formula; symmetry; case; method; remark; classical (Franck-Condon) emission energy for radiative hole capture at charge -1 [eV]; vertical photoionisation energy for hole release from charge state 0 [eV]
monoclinic HfO2; P21/c; interstitial N, net spin 1 μB at charge 0 and 0 μB at charge -1; r²SCAN; "the host also self-traps holes; such energies were too low in their lab check"; 0.48; 3.51